{"compound": "amorphous phase of InGaZnO4 (270 K/ps quench)", "system": "Ga atom (bonded to 5 O; 2.73 Å from the defect) at an O vacancy (charge 0; the missing O was bonded to 1 Ga and 2 Zn; nearest metals Ga at 1.5 Å, Zn at 1.7 Å, Zn at 1.9 Å, Ga at 2.7 Å and Ga at 2.7 Å)", "method": "r2SCAN", "remark": "not checked against measurements; a learned potential made the glass; includes a lasting rearrangement of the glass; with the core hole its sign may differ", "initial-state Ga 1s binding-energy shift (relative to its element's mean in the defect-free film) [eV]": -0.06, "initial-state Ga 1s binding-energy shift (relative to the same atom without the defect) [eV]": 0.41}